First-principles data

r²SCAN+rVV10 run on free-standing α-Al2O3(01-12) slab (corundum, R-3c) with 7 cation layers, indexed with a = 4.8 Å, b = 4.8 Å, c = 13.0 Å, no adsorbates (remark: not checked against measurements) finished: mean nearest-neighbor cation–anion distance in cation layer 7 from the face with higher E_vac = 1.852 Å
ωB97X-D3(BJ) run on gaseous MoO2Et, name: ethyldioxomolybdenum finished: centre-to-ligand Mo–O distance = 1.686 Å, centre-to-ligand Mo–C distance = 2.097 Å, C–Mo–O valence angle = 112 degrees, angle between two Mo–O bonds = 118 degrees
r²SCAN+rVV10 run on organosilicate glass (SiCOH) with CH3/Si = 2/3 (Si27C18O45H54 model), one CH4 molecule, transition state with a closest contact of 2.03 Å between two H atoms, at the bottleneck of one cell, centered 1.69 Å from the nearest atom of the glass before insertion (remark: the glass is a bond-switching model) finished: molecular Bader charge = 0.00 e, bond length (maximum over the molecule's bonds) = 1.092 Å, max. atomic displ. (host atoms) = 1.22 Å, glass deformation energy E_def = 0.58 eV
r²SCAN+rVV10 run on zinc blende AlN with Zn on 18.8% of the cation sites and compensating vacancies on 6.25% of the N sites, stress-free, one quasi-random Al39Zn9N45 cell finished: mean net Bader charge of Al = 2.48 e, mean net Bader charge of Zn = 1.00 e, mean net Bader charge of N = -2.35 e
r²SCAN with HSE06 band edges run on ZnInGaO4 in R3m, Bi on Ga's site (remark: a further charge may be stable) finished: upper limit of the stable charge-state range = 2 e, lowest charge state that is stable = 0.00 e
scalar-relativistic r²SCAN run on isolated neutral Ca–V atom pair, spin treatment: unrestricted, state: lowest found finished: Nα − Nβ at R = 0.2 Å = 1, Nα − Nβ at R = 0.25 Å = 1, Nα − Nβ at R = 0.3 Å = 1, Nα − Nβ at R = 0.35 Å = 1, Nα − Nβ at R = 0.4 Å = 1, Nα − Nβ at R = 0.45 Å = 1
transition-state theory on ωB97M-V//PBE0-D3(BJ) run on gas-phase reaction Ta(OMe)5 + HF → TaF(OMe)4 + MeOH (remark: not checked against measurements; the reactants first form a complex; a lower saddle may have been missed; the barrier from the reactants' complex may be much higher) finished: log10 k_eff (s⁻¹) per molecule at 100 Pa co-reactant pressure and 200 °C = 5.9, log10 k_eff (s⁻¹) per molecule at 100 Pa co-reactant pressure and 300 °C = 5.3, log10 k_eff (s⁻¹) per molecule at 100 Pa co-reactant pressure and 400 °C = 4.8
HSE06-D3(BJ)//r²SCAN+rVV10 run on otherwise bare β2(2×4)-reconstructed GaAs(001) surface, reaction Al(CH3)2* → AlCH3* + CH3(g) (desorption of a radical) at a surface As atom at the trench's edge, 2.55 nm² simulation cell (remark: not checked against measurements; includes a rearrangement of the surface; the surface rearranged as it relaxed) finished: energy of desorption = 3.41 eV
HSE06 on r²SCAN geometries run on amorphous indium gallium zinc oxide with an atomic ratio of In:Ga:Zn = 1:4:1, Zn atom (bonded to 4 O at 1.99 to 2.03 Å), no defects, quench #2 (remark: such values missed their lab check; a learned potential made the glass) finished: ⁶⁷Zn NMR quadrupolar coupling parameter C_Q = 17.7 MHz
DFT-HSE06 run on quartz (silica) in P3_221, no. 154, N(O)-Ge(Si) pair, charge +1, spin 1, about C1 symmetry, nucleus: O with 1 Si at 1.63 Å and 1 Ge at 1.71 Å, 2.7 Å from the atom with the most spin finished: p contribution to the site's PAW-sphere spin magnetisation = 0.028 electrons
rev-vdW-DF2 run on 6-atom titanium nucleus on the graphene surface, unreacted on the surface (remark: the same calculation in r2SCAN+rVV10 missed its lab check) finished: energy of the heaped or upright form less the flat-lying form = -0.95 eV
r²SCAN on r²SCAN+rVV10 geometries run on Sc substituting for Ga paired with O substituting for N at the 180° domain wall on (21-30) in wurtzite GaN, an IDB* broken by a kink at every 2.5 cells, which steps forward by shifting these kinks along, carrying one defect of charge +1 on every 87 Å² of wall, placed at (0.333, 0.667, 0) and (0.333, 0.667, -0.5) in the cell of the non-polar parent (remark: not checked against measurements) finished: activation energy for motion of an equal area of pristine domain wall = 1.135 eV